Calculated properties

Within DFT (r2SCAN), a gold-for-molybdenum substitution in cubic trimolybdenum silicide (Mo₃Si) (Pm3̄n, cubic) is found to have an Au Bader charge of -0.91 e, an Au magnetic moment of 0 μ_B, a defect relaxation volume of 3.7 Å^3, a minimum Au-Mo distance of 2.56 Å and a minimum Au-Si distance of 2.76 Å.

Au migration by the vacancy mechanism in WC (P-6m2) (on W's site, paired with a vacancy of W) was studied in DFT (r2SCAN), where its Bader charge on Au in the most stable configuration equals 0.10 e, its μ(Au) in the lowest-energy state equals 0 μ_B, its relaxation volume Ω_rel of the lowest-energy state equals 1.2 Å^3 and its shortest Au-C distance in the lowest-energy state equals 2.17 Å.